Computed values

r2SCAN predicts that Ga on the Pt site in L12 Pt3Ag (Pm-3m) (16.7% Ga-doped) has a mean dopant–neighbour distance over the 12 closest atoms of 2.801 angstrom and a per-atom volume change ΔV/V0 of -0.687 %.
HSE06 gives orthorhombic Cd4Zn3Te7 (Imm2) a unit cell dimension a of 4.502 angstrom, a b lattice parameter of 4.502 angstrom and a cell parameter along the c axis of 44.94 angstrom.
HSEsol gives a (100) slab of orthorhombic AlSiP3 (Pnma) (5.9 Å slab) (remark: doubtful: the cells may differ in a second way, such as a distortion that only some of them made, so their differences needn't come from the stated change) an E_vac − E_VBM of 5.65 eV.
PBEsol predicts that Ga substituting for Ta (site 2 of 2) in 4Hb-TaSe2 (P63/mmc) (1 in 12) has a mean density of states in a window of roughly ±0.4 eV centred on EF of 0.541 states/eV per atom.
PET-OMat-S (machine-learned potential) predicts that Mg on the Ag site (4-fold site) in orthorhombic Sr2Ag3ZnAl4 (C222) (site fraction 1/9) has a substitution energy E_sub of 0.36 eV.
PBEsol predicts that the (010) surface of RuB (Immm) (7.4 Å film) has a mean density of states in a window of roughly ±0.2 eV centred on EF of 0.615 states/eV per atom.
HSE06 gives a neutral Zr vacancy in Zr2InGa2 (P4/mbm) (30-atom cell, from the pure elements) (remark: doubtful: it includes the strain energy of another functional's geometry) an E_f of 2.53 eV.
r2SCAN predicts that a (100) slab of orthorhombic BaCaCdAs2 (Cmc21) (4.4 Å slab) has an E_vac − E_VBM of 2.69 eV.
HSE06+D3(BJ) predicts that a sheet of WMo2S5Te (Cm) (3 layers) (remark: doubtful) has an electron affinity χ of 3.57 eV.
r2SCAN gives a (100) slab of tetragonal Li2BaGeO4 (I-42m) (13.4 Å slab) a surface energy per unit area of 0.88 J m-2.
r2SCAN predicts that the (100) surface of SrMg2InGe (I4mm) (4.5 Å film) has an average nearest-neighbour interatomic distance of 2.772 angstrom, a film thickness measured between the outermost atomic centers of 2.889 angstrom and a shortest interatomic distance d_min of 2.638 angstrom.
PBEsol gives a (100) slab of tetragonal CaRhGa3 (I4mm) (6.3 Å slab) a calculated energy gap of 0.00 eV.
r2SCAN gives tetragonal Ta3W4 (I4/mmm) a mean density of states in a window of roughly ±0.4 eV centred on EF of 0.590 states/eV per atom.
rev-vdW-DF2 gives a neutral Mg monovacancy in tetragonal CaMg4Au2 (P42/mnm) (28 atoms per supercell) a mean density of states in a window of roughly ±0.4 eV centred on EF of 0.422 states/eV per atom.
HSE06 gives neutral K on the Rb site in monoclinic ordered Rb0.5K0.5TlCl2 (P2/m) (32-atom host supercell, chemical potentials taken from the elemental phases) an E_f of -0.04 eV.
LDA predicts that P substituting for S (site 1 of 2) in Ag2Al2S3Se (C2) (1 in 12) has a total spin magnetic moment of the cell of 0.997 μB and a highest spin magnetic moment among all atomic sites of 0.183 μB.